Calculated properties

At the PBEsol+D3(BJ) level, Sb_Si in MgCu2SiS4 (Pmn21) (1 in 4) (remark: doubtful: it includes the strain energy of another functional's geometry) shows a substitution energy of 2.74 eV.